According to PBEsol, SnTiO₃ (space group Amm2) has a ΔEf of -2.38 eV per atom. According to SevenNet-0 (machine-learned potential), Pb₂TiSnO₆ (space group Fm3̄m) has a ΔEf of -1.87 eV per atom.